Within r2SCAN on r2SCAN+rVV10 geometries, a freestanding (010)-oriented Hf0.5Zr0.5O2 thin film 8 cation layers thick, cut from the ferroelectric orthorhombic Pca2_1 phase (spontaneous polarization along c, Hf/Zr/Hf/Zr plane sequence, top and bottom surfaces each with 2 H2O added per 27 Å²) (remark: not checked against measurements; sensitive to the arrangement of H) is found to have a size of the vacuum-level shift from one face to the other of 0.00 eV.
Within PBEsol on r2SCAN+rVV10 geometries, a freestanding polar orthorhombic (Pmn2_1) HfO2 (110) slab with 5 cation layers (orientation given for a 3.4 × 5.1 × 3.8 Å bulk cell, each surface with 2 NH in place of 2 O per 47 Å²) (remark: not checked against measurements; sensitive to the arrangement of H) is found to have a size of the vacuum-level shift from one face to the other of 0.01 eV.